Simulation summary

1. Ta5VPd2 (P-4m2): MACE-MPA-0 (machine-learned potential) shear modulus (VRH average) 75.24 GPa, Young's modulus (Voigt–Reuss–Hill average) 201.3 GPa, elastic stiffness constant C11 340.2 GPa, elastic stiffness constant C12 134.6 GPa, elastic stiffness constant C13 138.9 GPa, elastic stiffness constant C33 356.1 GPa
2. tetragonal Hf2FePtSb2 (hafnium iron platinum antimonide) (I-42d): MACE-MPA-0 (machine-learned potential) shear modulus (VRH average) 43.65 GPa, Young's modulus (Voigt–Reuss–Hill average) 118.5 GPa, elastic stiffness constant C11 198.8 GPa, elastic stiffness constant C12 114.4 GPa, elastic stiffness constant C13 104.3 GPa, elastic stiffness constant C33 205.9 GPa
3. tetragonal La2PdMgSb2O2 (P-4m2): MACE-MPA-0 (machine-learned potential) shear modulus (VRH average) 29.74 GPa, Young's modulus (Voigt–Reuss–Hill average) 79.05 GPa, elastic stiffness constant C11 112.0 GPa, elastic stiffness constant C12 63.73 GPa, elastic stiffness constant C13 60.17 GPa, elastic stiffness constant C33 102.1 GPa
4. monoclinic C2H9N4O4Bi (Cc): SevenNet-0+D3(BJ) (machine-learned potential) shear modulus (VRH average) 7.02 GPa, Young's modulus (Voigt–Reuss–Hill average) 19.02 GPa, Poisson's ratio from the Hill-averaged bulk and shear moduli 0.355
5. orthorhombic Sc2Mn4SiGeC2 (Amm2): PET-OMat-S (machine-learned potential) shear modulus (VRH average) 60.70 GPa, Young's modulus (Voigt–Reuss–Hill average) 159.6 GPa, Poisson's ratio from the Hill-averaged bulk and shear moduli 0.315, polycrystalline longitudinal sound velocity 6.360 km s⁻¹, polycrystalline transverse sound velocity 3.307 km s⁻¹, elastic Debye temperature θ_D 468.6 K
6. trigonal BaIrRhO6 (barium iridium rhodium oxide) (P-31c): MACE-MPA-0 (machine-learned potential) shear modulus (VRH average) 27.61 GPa, Young's modulus (Voigt–Reuss–Hill average) 74.44 GPa, frequency of the highest optical mode at Γ in the computed cell 597.6 cm-1, ΔE vs. P312 order 0.420 meV atom⁻¹, Poisson's ratio from the Hill-averaged bulk and shear moduli 0.348, polycrystalline longitudinal sound velocity 4.377 km s⁻¹
7. ZrSiC2 (P63mc): PET-OMat-S (machine-learned potential) shear modulus (VRH average) 52.95 GPa, Young's modulus (Voigt–Reuss–Hill average) 142.4 GPa, elastic stiffness constant C11 249.1 GPa, elastic stiffness constant C12 97.74 GPa, elastic stiffness constant C13 90.38 GPa, elastic stiffness constant C33 325.9 GPa
8. 4H-Ge: GFN1-xTB (tight binding) shear modulus (VRH average) 31.05 GPa, Young's modulus (Voigt–Reuss–Hill average) 81.12 GPa, elastic stiffness constant C11 113.8 GPa, elastic stiffness constant C12 53.79 GPa, elastic stiffness constant C13 42.36 GPa, elastic stiffness constant C33 123.0 GPa; vs measured: Ge (Fd-3m): shear modulus 54.5 GPa (isotropic aggregate from single-crystal data), Young's modulus 133 GPa (single crystal, 298 K, whisker, along its axis)